{"compound": "SrCaPbTiO6", "space_group": "I-4", "system": "under biaxial strain of -2.25% in the (001) plane, other dimensions fixed", "method": "MACE-MPA-0 (machine-learned potential)", "energy relative to the unstrained cell [meV/atom]": 13.21, "mean in-plane stress, positive in tension [GPa]": -7.452}